With rSCAN, we obtain for ScIn$_{2}$GaAl$_{2}$N$_{6}$ [Cm, No. 8] (remark: doubtful: it includes the strain energy of another functional's geometry) an energy of mixing from ScGa3Al2N6 and ScIn3Al2N6 in the Cm structure of 0.039 meV/atom.